DFT results

| Formula | Symmetry | System | Functional | Result |
|---|---|---|---|---|
| ZrNbTiGe2 | Cmmm | - | DFT-r2SCAN | density of states within about 0.4 eV of the Fermi energy 0.589 states/eV per atom; excess enthalpy over a mechanical mixture of P4/mbm Zr2TiGe2 and P4/mbm Nb2TiGe2 5.832 meV per atom |
| Pt5Ni3Si8 | Pm | Ru substituting for Ni (site 1 of 3), 1 in 6 | DFT-HSE06 | density of states within about 0.4 eV of the Fermi energy 0.177 states/eV per atom |
| Ti2RhC | R-3m | - | HSE12s | density of states within about 0.4 eV of the Fermi energy 0.481 states/eV per atom |
| cubic TaRuNi4 | #216 | Rh incorporated on the Ru sublattice (Rh_Ru), 1/4 substitution | DFT-PBEsol | density of states within about 0.4 eV of the Fermi energy 1.253 states/eV per atom; spin polarization near the Fermi level -7.30 %; total spin magnetic moment of the cell 2.907 Bohr magnetons; largest on-site spin moment 0.218 Bohr magnetons |
| fluorite-type PtAl2 | Fm-3m | Mg substituting for Pt, 1 in 8 | HSEsol | density of states within about 0.4 eV of the Fermi energy 0.339 states/eV per atom |
| tetragonal FeMnAl2 | #123 | Ru incorporated on the Fe sublattice (Ru_Fe), 1/8 substitution | DFT-PBEsol | density of states within about 0.4 eV of the Fermi energy 0.860 states/eV per atom; spin polarization near the Fermi level -46.92 %; total spin magnetic moment of the cell 19.55 Bohr magnetons; largest on-site spin moment 2.274 Bohr magnetons |
| rhombohedral Ba8Sr6Ir | #148 | - | AM05 | density of states within about 0.4 eV of the Fermi energy 1.338 states/eV per atom |
| tetragonal Ca2PdAu | #123 | neutral Au vacancy (V_Au), 32 atoms per supercell | optB88-vdW | density of states within about 0.4 eV of the Fermi energy 0.462 states/eV per atom |
| tetragonal PtNiAl2 | #119 | Zn incorporated on the Pt sublattice (Zn_Pt), 1/9 substitution | DFT-PBEsol | density of states within about 0.4 eV of the Fermi energy 0.234 states/eV per atom |
| triclinic GeBiTe3 | #2 | neutral Te vacancy (V_Te) (3-fold site), 30 atoms per supercell | DFT-HSE06 | density of states within about 0.4 eV of the Fermi energy 0.417 states/eV per atom |
| monoclinic Cs2KCdF6 | #12 | - | DFT (LDA) | density of states within about 0.4 eV of the Fermi energy 0.581 states/eV per atom |
| monoclinic Y6GaTe5 | #12 | La incorporated on the Y sublattice (La_Y) (site 1 of 2), 1/18 substitution | DFT-PBEsol | density of states within about 0.4 eV of the Fermi energy 0.425 states/eV per atom |
| orthorhombic Sc5Sb4Se | #71 | neutral Se on the Sb site (Se_Sb) (site 1 of 2), 30 atoms per supercell | OFR2 | density of states within about 0.4 eV of the Fermi energy 0.367 states/eV per atom |
| Sc4Cu2ZnAl | R-3m | neutral Zn vacancy, 32-atom cell | DFT-PBEsol | density of states within about 0.4 eV of the Fermi energy 0.913 states/eV per atom |
| tetragonal Co2Al3 | #139 | - | DFT (LDA) | density of states within about 0.4 eV of the Fermi energy 0.487 states/eV per atom; spin polarization near the Fermi level -0.87 %; largest on-site spin moment 0.502 Bohr magnetons |
| triclinic BiIn2Sb3Te9 | #1 | - | rVV10 | density of states within about 0.4 eV of the Fermi energy 0.306 states/eV per atom |
| rhombohedral titanium sesquisulfide (Ti2S3) | #148 | Sn incorporated on the Ti sublattice (Sn_Ti) (site 2 of 3), 1/12 substitution | r²SCAN+rVV10 | density of states within about 0.4 eV of the Fermi energy 0.567 states/eV per atom |
| La3PSe2 | C2/m | - | DFT-PBEsol | density of states within about 0.4 eV of the Fermi energy 0.465 states/eV per atom; G_VRH 40.96 GPa; VRH-averaged elastic modulus E 104.4 GPa; ν_H 0.274; polycrystalline longitudinal elastic wave velocity v_l 4.614 km s⁻¹; v_t (polycrystal) 2.574 km s⁻¹ |
| hexagonal V2Ru3Ir3 | #187 | - | optB88-vdW | density of states within about 0.4 eV of the Fermi energy 1.067 states/eV per atom |
| SrIrNi | Imma | Fe substituting for Ir, 1 in 12 | DFT-r2SCAN | density of states within about 0.4 eV of the Fermi energy 0.695 states/eV per atom; spin polarization near the Fermi level -23.78 %; total spin magnetic moment of the cell 6.532 Bohr magnetons; largest on-site spin moment 3.029 Bohr magnetons |
| La6In2NO | Fm-3m | - | OFR2 | density of states within about 0.4 eV of the Fermi energy 0.560 states/eV per atom |
| orthorhombic Y6Rh2AlIn5Ge4 | #38 | - | GAM | density of states within about 0.4 eV of the Fermi energy 0.374 states/eV per atom |
| monoclinic Sr2Au2Ge3 | #11 | Si incorporated on the Ge sublattice (Si_Ge) (9-fold site), 1/12 substitution | r²SCAN+SOC | density of states within about 0.4 eV of the Fermi energy 0.310 states/eV per atom |
| rhombohedral Ti3AlC | #166 | Br incorporated on the C sublattice (Br_C), 1/7 substitution | DFT-PBEsol | density of states within about 0.4 eV of the Fermi energy 0.855 states/eV per atom |
| Sc4IrPt2Zn | R-3m | Mg substituting for Sc (8-fold site), 1 in 16 | optPBE-vdW | density of states within about 0.4 eV of the Fermi energy 0.565 states/eV per atom |
| C11b Ti2Pd | - | La incorporated on the Ti sublattice (La_Ti), x_La = 25% | r²SCAN+SOC | density of states within about 0.4 eV of the Fermi energy 1.123 states/eV per atom |
| Y6Sb2As3Te | P-1 | W substituting for Sb, 1 in 6 | DFT-r2SCAN | density of states within about 0.4 eV of the Fermi energy 0.251 states/eV per atom |
| rhombohedral In6ReO12 | #148 | - | DFT-PBEsol | density of states within about 0.4 eV of the Fermi energy 0.248 states/eV per atom; spin polarization near the Fermi level 46.64 %; largest on-site spin moment 0.462 Bohr magnetons |
| monoclinic ScHf5C6 | #12 | vanadium incorporated on the Hf sublattice (site 1 of 3), 1/20 substitution | DFT-HSE06 | density of states within about 0.4 eV of the Fermi energy 0.170 states/eV per atom |
| ZrMoSe3Te | P3m1 | As substituting for Se (site 2 of 3), 1 in 12 | DFT (LDA) | density of states within about 0.4 eV of the Fermi energy 0.538 states/eV per atom |
| tetragonal La2ZnO2 | #139 | neutral Zn vacancy (V_Zn), 25 atoms per supercell | HISS | density of states within about 0.4 eV of the Fermi energy 0.376 states/eV per atom |
| tetragonal Ta4N5 | #87 | - | r²SCAN-L | density of states within about 0.4 eV of the Fermi energy 0.195 states/eV per atom |